When a sheet of Sn$_4$SO$_3$ is calculated with PBEsol (remark: doubtful), the electron affinity is 3.48 eV.
We ran PBEsol on a sheet of Zr$_3$PtSe$_8$ (zirconium platinum selenide) and found that its electron affinity is 5.12 eV.
We ran HSE06@PBE on the (11-20) surface of Al2PAs (space group R3m) (6.0 Å film) and found that its electron affinity is 4.86 eV.
We ran optB88-vdW on a (10-10) film of ZnO (about 11 Å thick, with Mg for the outermost Zn) and found that its electron affinity is 3.90 eV.
When the (010) surface of herzenbergite (SnS) (8.0-Å-thick slab) is calculated with optB86b-vdW, the electron affinity is 4.19 eV. Measurements on SnS (Pnma) find an electron affinity of 3.65 eV (single crystal, 300 K, XPS and IPES).
We ran r2SCAN+D3(BJ) on the (10-10) surface of AlN (aluminum nitride) (13.6-Å-thick slab) and found that its electron affinity is 2.58 eV. Experimentally, AlN (wurtzite, P63mc) has an electron affinity of 1.9 eV (298 K).
We ran PBE on In$_3$Al$_2$PAs$_4$(010) (space group Cm) (8.4-Å-thick slab) and found that its electron affinity is 3.91 eV.
We ran LDA on the (11-20) surface of YScO$_3$ (yttrium scandium oxide) (space group R3c) (8.3-Å-thick slab) and found that its electron affinity is 2.75 eV.
When a (010) film of YScInN$_3$ (yttrium scandium indium nitride) (thickness t ≈ 7 Å (ordered-cell indices), La substitution at the outermost Y sites) is calculated with HSE06, the electron affinity is 1.73 eV.
When a sheet of Sn$_2$PtS$_3$Se$_3$ (space group Cm) (2-layer slab) is calculated with rVV10 (remark: doubtful), the electron affinity is 4.99 eV.
When a sheet of ordered Bi$_2$S$_{1.5}$Te$_{1.5}$ (space group C2/m) (2-layer slab) is calculated with r2SCAN+D4, the electron affinity is 4.95 eV.
When RbNaClI(110) (space group P4mm) (6.5-Å-thick slab) is calculated with HSE06@PBE, the electron affinity is 1.64 eV.